DFT results

[HSE06 hybrid DFT] MoF₃ (space group R3̄c, no. 167): net magnetic moment μ = 0.00 μB/atom
[r2SCAN+rVV10] GeO₂ (space group Pna2₁, no. 33): net magnetic moment μ = 0.00 μB/atom